Computed values

Calculations on the neutral point defect V_Al (site 1 of 2) in Al3Ga2As5 in C2, monoclinic (periodic cell with 40 atoms) with r2SCAN+D3(BJ)-ATM yield a net spin moment of the cell of 3 μB and a largest spin moment on one atom of 0.318 μB.